1. tetragonal In2SbAs (P-4m2, tetragonal), neutral As on the In site (next to 4 As), pure-element reservoirs, 32-atom supercell: r2SCAN E_form 2.05 eV
2. orthorhombic La2Mg7Cd (C222, orthorhombic): PET-MAD-S 1.6 (machine-learned potential) (remark: doubtful: it relaxed to a cell whose proportions differ from the given one's by over 8%) average volume per atom 26.4 Å^3/atom
3. Sc4InN5 (Immm), (010) surface, 6.8 Å film: r2SCAN CBM depth below vacuum 2.82 eV
4. trigonal MnSiSb2(11-20) (P3m1, trigonal), thickness t = 6.0 Å: PBEsol specific surface energy 0.41 J m⁻²